Computed values

A Ga atom (neighbours O at 1.83, 1.84 and 1.91 Å; H at 1.57 Å; nearest metal Ga at 2.98 Å; 1.57 Å from the defect) at an O vacancy holding one H (charge -1; as H on metal; the missing O was bonded to 2 In and 1 Ga; nearest metals In at 1.7 Å, In at 1.8 Å, In at 2.1 Å, In at 3.0 Å and In at 3.6 Å) in amorphous In-Ga-Zn oxide (In:Ga:Zn = 4:1:1) was studied in r2SCAN meta-GGA (remark: not checked against measurements; a learned potential made the glass; it may ionize in a larger cell; metals trap two of the electrons, and in HSE06 such forms are almost never as stable as charge +1; without the cell's charged background, about 0.2 eV higher per unit of positive charge; with the core hole its sign may differ), where its Ga 1s XPS binding energy shift (initial-state approximation) referenced to the mean of all Ga sites in the defect-free film equals -0.02 eV and its initial-state Ga 1s core-level binding energy shift relative to the same atom in the defect-free structure equals 0.14 eV.
A Ga atom (bonded to 4 O; 3.09 Å from the defect) at interstitial H (charge -1; as H on metal; nearest metals Ga at 1.7 Å, In at 2.0 Å, In at 2.7 Å, Ga at 3.1 Å and Ga at 3.1 Å) in melt-quenched amorphous InGaZnO₄ (quench rate 270 K/ps) was studied in r2SCAN meta-GGA (remark: not checked against measurements; a learned potential made the glass; usually not the lowest form at this charge; without the cell's charged background, about 0.2 eV higher per unit of positive charge; with the core hole its sign may differ), where its Ga 1s XPS binding energy shift (initial-state approximation) referenced to the mean of all Ga sites in the defect-free film equals 0.17 eV and its initial-state Ga 1s core-level binding energy shift relative to the same atom in the defect-free structure equals 0.01 eV.